## ordered In0.5Al0.5Se0.75Te0.25 (space group Pm, No. 6)
AK13 results
orientationally averaged electronic relative permittivity εr,∞: 5.873
polarization-averaged long-wavelength refractive index: 2.424

## ordered In0.625Ga0.375Te0.5Se0.5 (space group Cm, No. 8), two-dimensional crystal, 1 monolayer
r2SCAN+D3(BJ)-ATM results
cleaving energy: 0.26 J/m2

## SrNi2F6 (space group P-31m), (11-20) surface, 7.8 Å film
PBEsol results
VBM depth below vacuum: 5.90 eV

## (100) Hf2Co2Au surface (space group P4/mbm, No. 127), 3.5 Å thick film
HSE06 results
total magnetic moment per atom: 0.20 Bohr magnetons per atom

## fluorite-type NiSi2, point defect Bi_Ni, 1 out of 16
rVV10 results
remark: doubtful
energy of substitution: 5.56 eV

## NiB (space group Cmcm), P substituting for B, 1 in 12
HSE06 results
mean density of states in a window of roughly ±0.4 eV centred on EF: 0.226 states/eV per atom

## BaSrScTiO6 (space group F-43m, No. 216)
HSE06 results
calculated band gap Eg: 0.00 eV

## HfCo5 (space group F-43m, No. 216), point defect Rh_Co (16-fold site), 1 out of 20
LDA results
remark: doubtful: it includes the strain energy of another functional's geometry
energy of substitution: -0.67 eV